We ran rev-vdW-DF2 on an ordered monolayer of the thiol C8H18S (R-SH → RS* + ½ H2, R = octyl) on clean aluminum (111) surface (coverage 4.15 molecules nm⁻², 2 per surface cell) (remark: not checked against measurements) and found that its work function of the unfunctionalized surface is 4.23 eV.
When an ordered monolayer of the carboxylic acid C9H18O2 (R-COOH → RCOO* + ½ H2, R = octyl) on bare θ-TaN(0001), ending in Ta (coverage 3.84 molecules nm⁻², 2 per surface cell) is calculated with BEEF-vdW on rev-vdW-DF2 geometries (remark: not checked against measurements), the work function of the unfunctionalized surface is 5.25 eV.